Calculated properties

PBEsol ΔSCF on r2SCAN+rVV10 geometries run on bare GaAs(110) surface, surface Ga atom (bonded to 2 As, and to 2 F of the adsorbate; 0.5 Å below the adsorbate-free surface's top heavy atom) beside reacted ClF3 (split into Cl (on As), F (on As) and 2 × F (on Ga)), surface concentration Γ = 0.74 nm⁻² (remark: its lab check passed, but had no case like this; other products may be lower) finished: XPS chemical shift of Ga 2p3/2 from the substrate component = 0.39 eV
HSE06 ΔSCF on r2SCAN+rVV10 geometries run on bare amorphous InGaZnO4 substrate, surface Ga atom (bonded to 3 O, and to N of the adsorbate; 2.6 Å below the adsorbate-free surface's top heavy atom) beside the adsorbed product of the step Hf(NMe2)3* → Hf(NMe2)2* + NMe2* (earlier: Hf(NMe2)4 dissociates at its bond to NMe2), surface concentration Γ = 0.86 nm⁻² (remark: its lab check passed, but had no case like this; one small patch, and a learned potential made the glass; the product may have lower forms) finished: XPS chemical shift of Ga 2p3/2 from the substrate component = 0.25 eV
HSE06 ΔSCF on r2SCAN+rVV10 geometries run on pristine β-Ga2O3(010), surface Ga atom (bonded to H and 3 O; 0.1 Å above the adsorbate-free surface's top heavy atom) beside reacted GeH4 (split into GeH3 (on O) and H (on Ga)), surface concentration Γ = 0.73 nm⁻² (remark: its lab check passed, but had no case like this; the surface is metastable, as it has a lower form; other products may be lower) finished: XPS chemical shift of Ga 2p3/2 from the substrate component = -0.13 eV
r2SCAN ΔSCF on r2SCAN+rVV10 geometries run on bare In0.5Ga0.5As(110), surface Ga atom (bonded to 3 As, and to O of the adsorbate; 0.6 Å below the adsorbate-free surface's top heavy atom) beside intact adsorbed H2O2, coverage 0.69 per nm² (remark: its lab check passed, but had no case like this; the alloy is an ordered stand-in; at best metastable, as a reacted form is lower) finished: XPS chemical shift of Ga 2p3/2 from the substrate component = 0.15 eV, Ga 2p3/2 BE shift from the substrate line (initial-state part only) = -0.15 eV, final-state contribution to the Ga 2p3/2 core-level shift relative to the substrate peak = 0.30 eV
r2SCAN ΔSCF on r2SCAN+rVV10 geometries run on bare GaN(10-10), surface Ga atom (bonded to H and 3 N; 0.2 Å above the adsorbate-free surface's top heavy atom) beside the adsorbed product of the step H2 → H* + H* (H2 dissociates at a bond to H), coverage 1.01 per nm² (remark: its lab check passed, but had no case like this; the product may have lower forms) finished: XPS chemical shift of Ga 2p3/2 from the substrate component = 0.28 eV, Ga 2p3/2 BE shift from the substrate line (initial-state part only) = 0.06 eV, final-state contribution to the Ga 2p3/2 core-level shift relative to the substrate peak = 0.22 eV
r2SCAN ΔSCF on r2SCAN+rVV10 geometries run on amorphous Si2N2O slab with 1.7 NH2/nm², 3.4 OH/nm² and 3.4 NH/nm² on its surface, Ga atom (bonded to 3 C, and to O of the surface) of intact adsorbed GaMe3, surface concentration Γ = 0.85 nm⁻² (remark: not checked against measurements; one small patch, and a learned potential made the glass; the surface is metastable, as it has a lower form) finished: ΔBE(Ga 2p3/2) relative to Ga bonded to 3 C in GaMe3(g) = -1.87 eV, ΔEIS(Ga 2p3/2) relative to Ga bonded to 3 C in gaseous GaMe3 = -0.86 eV, final-state relaxation contribution to the Ga 2p3/2 XPS shift relative to Ga bonded to 3 C in the gas-phase GaMe3 molecule = -1.01 eV
RPBE ΔSCF on r2SCAN+rVV10 geometries run on bare Co(0001) slab, Ga atom (bonded to 3 C, and to 3 Co of the surface) of intact adsorbed GaEt3, surface concentration Γ = 1.19 nm⁻² (remark: not checked against measurements; at best metastable, as a reacted form is lower) finished: ΔBE Ga 2p3/2 + φ (ref. Ga bonded to 3 C in gaseous GaEt3, φ of the adsorbate-free surface) = -2.18 eV
PBEsol ΔSCF on r2SCAN+rVV10 geometries run on bare AlN(10-10) surface, Ga atom (in C4H10Ga; bonded to 2 C, and to 2 N and Al of the surface) of reacted GaEt3 (split into C4H10Ga (on Al and N) and C2H5 (on Al)), surface concentration Γ = 1.08 nm⁻² (remark: not checked against measurements; other products may be lower) finished: ΔEB(Ga 2p3/2) referenced to Ga bonded to 3 C in gas-phase Ga(C2H5)3 = -0.68 eV
r2SCAN ΔSCF on r2SCAN+rVV10 geometries run on hydroxylated wurtzite ZnO(0001), with 5.6 bridging OH per nm², Ga atom (in C2H7GaNO; bonded to O and N, and to 2 O of the surface) of the adsorbed product of the step O-Ga(NMe2)2* + H2O → O-Ga(NMe2)(OH)* + HNMe2 (earlier: Ga(NMe2)3 monomer binds at O-H and loses NMe2 as HNMe2), coverage 0.92 per nm² (remark: not checked against measurements; the slab has an unscreened polarization field; the product may have lower forms) finished: core-level Ga 2p3/2 binding-energy shift (relative to Ga bonded to 3 N in gaseous Ga(NMe2)3) = -2.74 eV, initial-state part of the Ga 2p3/2 shift (relative to Ga bonded to 3 N in gaseous Ga(NMe2)3) = -2.23 eV, final-state (screening) part of the Ga 2p3/2 shift (relative to Ga bonded to 3 N in gaseous Ga(NMe2)3) = -0.51 eV